Computed values

ruthenium monoaluminide in Pm-3m, H at a vacancy of Ru near Ru on Al's site by r2SCAN + defect scattering theory (remark: not checked against measurements; it's magnetic in only some functionals) -> dilute-limit defect resistivity per at.% 12.7 μΩ cm per at.%